With CCSD(T)//PBE0-D3(BJ), we obtain for the gas-phase reaction SnCl2(OH2) → SnCl2 + H2O (remark: not checked against measurements) a bond dissociation enthalpy at 298 K of 59.9 kJ/mol.